baddeleyite (ZrO2), aluminum–vacancy defect pair (Al(Zr)–V(O)), charge 0, spin 1/2, on the O site with 3 Zr at a mean 2.09 Å, about C1 symmetry, nucleus: Zr with 7 O at 2.07 to 2.29 Å, 3.4 Å from the atom with the most spin
functional: DD-PBE0 on HSE06 geometries
remark: hardly checked against measurements for such a metal; much of the isotropic part may be the PAW potential's error; the isotropic part is numerically unsure by about 3 MHz; the orbital term is left out, and may be large; the isotropic part lacks core polarization
isotropic hyperfine parameter a for zirconium-91: -10.2 MHz